compound & symmetry & case & theory & remark & substitution energy [eV] \\
\hline
Fe$_{3}$Ir & P4/mmm & nickel replacing iridium (Ni$_{\mathrm{Ir}}$), sublattice concentration 1/8 & PBEsol & - & 0.27 \\
RuSn2 & I4/mcm & Ca substituting for Sn, 1 in 16 & LDA & doubtful: it includes the strain energy of another functional's geometry & -0.38 \\